formula & symmetry & case & functional & remark & result & experiment \\
\hline
MoInO$_4$(0 1 0) & Cmmm & film thickness 6.8 Å & vdW-DF-C09 & - & net magnetic moment μ 0.11 μ_B/atom & - \\
In$_2$Ga$_4$As$_3$Sb$_3$(10$\bar{1}$0) & P31m & film thickness 19.1 Å & r²SCAN & - & calculated smallest valence-to-conduction band gap at the same k-point 0.580 eV & - \\
SnTe2 & R-3m & sheet, 2 layers & LDA & - & near-Fermi-level density of states (DOS, window half-width ≈ 0.2 eV) 0.635 states/eV per atom & - \\
SnGe$_2$Si$_4$C$_3$ & Cm & - & GGA-PBEsol & - & mean atomic volume 14.5 A^3/atom & - \\
stannite-type Cu$_2$HgGeS$_4$(1 0 0) & - & film thickness 5.5 Å & r²SCAN & - & ionization potential (IP) 5.78 eV & - \\
Rh$_5$Ge$_3$(1 0 0) & Pbam & film thickness 5.4 Å & HSE & - & calculated band-gap energy 0.00 eV & bulk Rh5Ge3 (Pbam): band gap = 0 eV (a metal, no gap) \\
Pd$_3$Ni & I4/mmm & - & LDA & - & net magnetic moment μ 0.41 μ_B/atom & - \\
Ag3P11 & Cm & Pb substituting for P (site 5 of 7), 1 in 22 & r²SCAN & - & ΔE$_{sub}$ 0.96 eV & - \\
W2Rh9Ga & P4/mmm & Si substituting for Ga, 1 in 4 & r²SCAN & - & near-Fermi-level density of states (DOS, window half-width ≈ 0.4 eV) 0.608 states/eV per atom & - \\
Ti$_4$WAl$_2$C$_3$ & R3m & neutral vacant Ti site (site 3 of 4), pure-element reservoirs, 40-atom supercell & MACE-MPA-0 (machine-learned potential) & - & formation energy E$_f$ 4.54 eV & - \\
tetragonal Pt$_3$Al & P4/mbm & Sc at the Pt position (site 3 of 3), 1 out of 24 & r²SCAN & - & a-axis lattice constant 5.468 Å; lattice constant c 7.975 Å; volume change per atom 1.048 % & - \\
OsCd$_2$C$_6$N$_6$ & P$\bar{3}$1m & neutral vacant Cd site, pure-element reservoirs, 30-atom supercell & SCAN+rVV10 & doubtful: it includes the strain energy of another functional's geometry & formation energy E$_f$ 5.79 eV & - \\
KLiS & - & (100)-oriented film, t ≈ 13 Å, outermost K atoms replaced with Cs & HISS+SOC & - & calculated smallest valence-to-conduction band gap at the same k-point 3.511 eV & - \\
Ta4WRu & - & (110) film, about 9 Å thick & r²SCAN & - & workfunction 4.64 eV & - \\
BaSnO3 & R-3 & (11-20) surface, 11.4 Å film & AM05 & - & calculated smallest valence-to-conduction band gap at the same k-point 2.691 eV & bulk BaSnO3 (Pm-3m): smallest direct gap = 3.5 eV (single crystal, onset of direct absorption, approximate, ellipsometry) \\
C40 VSi2 & P6222 & - & LDA (VWN) & - & near-Fermi-level density of states (DOS, window half-width ≈ 0.4 eV) 0.471 states/eV per atom & - \\
Sc4IrCu2Zn & R-3m & - & rev-vdW-DF2 & doubtful: it includes the strain energy of another functional's geometry & heat of formation -0.55 eV atom⁻¹ & - \\
HfSHBr & - & Ta at the Hf position in a sheet, 1 out of 9 & LDA & - & calculated largest eigenvalue gap in the neighborhood of the Fermi level 1.736 eV; calculated HOMO-LUMO gap 0.000 eV & - \\
barium thioaluminate (BaAl$_2$S$_4$) & P4/nbm & (1 0 0) surface plane, film thickness 7.7 Å & r²SCAN & - & γ$_{surf}$ 0.27 J m-2 & - \\
strontium phosphide (Sr$_3$P$_2$) & P$\bar{3}$m1 & (10$\bar{1}$0) surface plane, film thickness 13.2 Å & GGA-PBEsol & - & workfunction 3.52 eV & - \\
lead polonide (PbPo) & Fm$\bar{3}$m & neutral H in an interstitial position, 32-atom simulation cell, Po-rich chemical potentials & HSE & doubtful: it includes the strain energy of another functional's geometry & formation energy E$_f$ 1.87 eV & - \\
4H-ZnS & P63mc & Bi substituting for S (site 2 of 2), 1 in 16 & LDA & doubtful: the moment doesn't fit the electron count, so bands are partly filled on this k-mesh & calculated largest eigenvalue gap in the neighborhood of the Fermi level 0.348 eV; calculated HOMO-LUMO gap 0.000 eV & undoped ZnS (4H, P63mc): band gap = 3.85 eV \\
Fe$_4$PdNi$_7$(0 0 1) & P$\bar{1}$ & film thickness 18.4 Å & GGA-PBEsol & - & near-Fermi-level density of states (DOS, window half-width ≈ 0.2 eV) 1.008 states/eV per atom; spin polarization near the Fermi level -65.84 %; maximum site-projected spin moment 2.938 μB & - \\
MgCu$_2$P$_2$O$_8$ & C2 & neutral vacant O site (site 3 of 4), pure-element reservoirs, 52-atom supercell & MACE-MPA-0+D3(BJ) (machine-learned potential) & - & formation energy E$_f$ 3.28 eV & - \\
Zr$_6$InC & R$\bar{3}$ & - & PET-OMAD-S (machine-learned potential) & - & lowest zone-center optical phonon frequency (negative if imaginary) 116.8 cm⁻¹ & - \\
Ga$_2$PAs & - & (110)-oriented film, t ≈ 10 Å, outermost As atoms replaced with Sb & r²SCAN & - & ionization potential (IP) 4.86 eV & - \\
wurtzite-derived beryllium silicon nitride & - & As at the N position (site 2 of 2), 1 out of 32 & HSE & - & a-axis lattice constant 5.011 Å; lattice parameter b 5.787 Å; lattice constant c 4.713 Å; ⟨d$_{NN}$⟩ (dopant site, 4-fold coordination) 2.080 Å; volume change per atom 3.172 % & - \\
In$_2$AlN$_3$(11$\bar{2}$0) & P$\bar{3}$m1 & film thickness 7.9 Å & r²SCAN & - & workfunction 4.55 eV & - \\
RhCoZnSn(1 1 0) & F$\bar{4}$3m & film thickness 8.6 Å & HISS & - & calculated band-gap energy 0.00 eV & - \\
Pd$_{12}$CuSb$_3$ & P4/mmm & neutral Sb-on-Pd antisite defect (site 4 of 5), pure-element reservoirs, 32-atom supercell & GGA-PBEsol & - & formation energy E$_f$ -0.15 eV & - \\
As$_5$P$_3$ & P1 & - & PET-OMat-S (machine-learned potential) & doubtful: it includes the strain energy of another functional's geometry & heat of formation 0.06 eV atom⁻¹ & - \\
BaPt$_4$Pd$_8$ & C2/m & - & r²SCAN & - & a-axis lattice constant 10.60 Å; lattice parameter b 9.186 Å; lattice constant c 5.283 Å & - \\